Calculated properties

| compound | space group | case | functional | remark | result |
|---|---|---|---|---|---|
| gas-phase ion-pair formation e⁻ + BBr3(py) → BBr2(py)⁺ + Br⁻ + e⁻ | - | py: pyridine | r²SCAN-D4//ωB97X-D3(BJ) | not checked against measurements | thermochemical threshold energy at 0 K 5.73 eV |
| non-crystalline TiO2 with 4.1 surface OH groups per square nanometer | - | reaction O-H* + Mo(NMe2)4 → O-Mo(NMe2)3* + HNMe2 (Mo(NMe2)4 = tetrakis(dimethylamido)molybdenum), cell footprint 1.46 nm², gas pressure set to 10 Pa | transition-state theory on HSE06-D3(BJ)//r²SCAN+rVV10 | r2SCAN+rVV10 missed its lab check on sticking probabilities; a lower path may exist; an electron probably moves on adsorption; one patch of a glass that a learned potential made | log10 of the net rate per site in s⁻¹, ignoring competing reactions (150 °C) 1.8; log10 of the net rate per site in s⁻¹, ignoring competing reactions (250 °C) 3.6; log10 of the net rate per site in s⁻¹, ignoring competing reactions (350 °C) 4.1; log10 of the net rate per site in s⁻¹, ignoring competing reactions (450 °C) 3.9 |
| β-Ga2O3 | C2/m | Pt on Ga's site, on the Ga site with 6 O neighbours at a mean 2.00 Å, net spin 0 μB at charge +1 and 1 μB at charge 0 | DD-r²SCAN | the host also self-traps holes; such values missed their lab check | emission width at 0 K (hole capture at charge 0) 0.65 eV |
| monolayer SnTe in the SnS structure | - | at +4% strain along the zigzag axis with the other axis held, in a form with the polar displacement turned along the zigzag axis, on the polar form's lattice | DFT (LDA) | not checked against measurements; the polar form is unstable | energy relative to the polar form -9.20 meV per 4-atom cell |